Calculated properties

Within r2SCAN, La2 Pt9 Rh1 [Cmmm, #65] is found to have a 5d orbital population per Pt atom (occupied states) of 8.9 and a centroid of the occupied Pt 5d PDOS (EF = 0) of -3.38 eV. Within r2SCAN, Al9 Sc2 Ti1 [P4/mmm, #123] is found to have a 3d orbital population per Sc atom (occupied states) of 2.2, a centroid of the occupied Sc 3d PDOS (EF = 0) of -2.18 eV, a 3d orbital population per Ti atom (occupied states) of 3.2, a centroid of the occupied Ti 3d PDOS (EF = 0) of -2.04 eV, a 3p orbital population per Al atom (occupied states) of 2.2 and a centroid of the occupied Al 3p PDOS (EF = 0) of -3.86 eV. Within r2SCAN+rVV10, Ni1 Se5 V2 [Cmcm, #63] is found to have a 3d orbital population per Ni atom (occupied states) of 8.7, a centroid of the occupied Ni 3d PDOS (EF = 0) of -2.45 eV, a 3d orbital population per V atom (occupied states) of 3.8, a centroid of the occupied V 3d PDOS (EF = 0) of -2.44 eV, a 4p orbital population per Se atom (occupied states) of 4.4 and a centroid of the occupied Se 4p PDOS (EF = 0) of -3.36 eV. Within r2SCAN+U, Np2CmO6 [C2] is found to have a Cm 5f orbital occupancy per atom of 7.1, a centroid of the occupied Cm 5f PDOS (VBM set to zero) of -1.42 eV, a 2p orbital population per O atom (occupied states) of 4.7 and a centre of gravity of the occupied O 2p states with respect to the top of the valence band of -3.45 eV. Within r2SCAN, In1 Li1 O4 Sn1 [Imma, #74] is found to have a 5s orbital population per In atom (occupied states) of 0.6, a centre of gravity of the occupied In 5s states with respect to the top of the valence band of -4.24 eV, a 5p orbital population per In atom (occupied states) of 0.7, a centre of gravity of the occupied In 5p states with respect to the top of the valence band of -2.56 eV, a 5s orbital population per Sn atom (occupied states) of 0.7 and a centre of gravity of the occupied Sn 5s states with respect to the top of the valence band of -5.71 eV. Ge1 Li2 O6 Rh2 [C2/m, #12] was studied in r2SCAN, where its 2p orbital population per O atom (occupied states) equals 5.0 and its centre of gravity of the occupied O 2p states with respect to the top of the valence band equals -4.45 eV. Within r2SCAN, Hf1 Sc1 Si4 Zr4 [P4/m, #83] is found to have a 3d orbital population per Sc atom (occupied states) of 1.8, a centroid of the occupied Sc 3d PDOS (EF = 0) of -1.34 eV, a 5d orbital population per Hf atom (occupied states) of 3.1, a centroid of the occupied Hf 5d PDOS (EF = 0) of -1.61 eV, a 4d orbital population per Zr atom (occupied states) of 3.2 and a centroid of the occupied Zr 4d PDOS (EF = 0) of -1.92 eV. Within r2SCAN, Dy1 O1 P1 Zn1 [R-3m, #166] is found to have a 5d orbital population per Dy atom (occupied states) of 1.5, a centre of gravity of the occupied Dy 5d states with respect to the top of the valence band of -4.69 eV, a 3d orbital population per Zn atom (occupied states) of 10, a centre of gravity of the occupied Zn 3d states with respect to the top of the valence band of -7.50 eV, a 3p orbital population per P atom (occupied states) of 4.6 and a centre of gravity of the occupied P 3p states with respect to the top of the valence band of -3.05 eV. Br1 Cl5 Pt1 Tl2 [I4mm, #107] was studied in r2SCAN+rVV10, where its 6s orbital population per Tl atom (occupied states) equals 2.0, its centre of gravity of the occupied Tl 6s states with respect to the top of the valence band equals -2.77 eV, its 6p orbital population per Tl atom (occupied states) equals 0.7, its 5d orbital population per Pt atom (occupied states) equals 8.0, its centre of gravity of the occupied Pt 5d states with respect to the top of the valence band equals -3.58 eV and its 4p orbital population per Br atom (occupied states) equals 5.2. Au2 Cu1 Mn1 [P4/mmm, #123] was studied in r2SCAN, where its 3d orbital population per Mn atom (occupied states) equals 5.5, its centroid of the occupied Mn 3d PDOS (EF = 0) equals -3.45 eV, its 3d orbital population per Cu atom (occupied states) equals 9.8, its centroid of the occupied Cu 3d PDOS (EF = 0) equals -2.57 eV, its 5d orbital population per Au atom (occupied states) equals 9.7 and its centroid of the occupied Au 5d PDOS (EF = 0) equals -5.01 eV. Bi1 Ca1 O6 Sr2 [C2/m, #12] was studied in r2SCAN, where its 6s orbital population per Bi atom (occupied states) equals 0.9, its centroid of the occupied Bi 6s PDOS (EF = 0) equals -7.93 eV, its 6p orbital population per Bi atom (occupied states) equals 1.1, its centroid of the occupied Bi 6p PDOS (EF = 0) equals -3.35 eV, its 2p orbital population per O atom (occupied states) equals 5.1 and its centroid of the occupied O 2p PDOS (EF = 0) equals -1.33 eV. Within r2SCAN+rVV10, Au1 Ge1 Sn1 Te3 [P2_1/m, #11] is found to have a 5d orbital population per Au atom (occupied states) of 9.6, a centroid of the occupied Au 5d PDOS (EF = 0) of -4.63 eV, a 5s orbital population per Sn atom (occupied states) of 1.8, a centroid of the occupied Sn 5s PDOS (EF = 0) of -6.35 eV, a 5p orbital population per Sn atom (occupied states) of 2.1 and a 4s orbital population per Ge atom (occupied states) of 1.8.